Computed values

Q: What does DFT-PBE give for TiAl3O6 (space group R3)?
A: The crystal density is 4.014 g cm⁻³, the average nearest-neighbour interatomic distance is 1.893 Å, the a-axis lattice constant is 4.913 Å, the lattice constant c is 13.35 Å and the average distance from the Al site to its 6 nearest neighbors is 1.944 Å.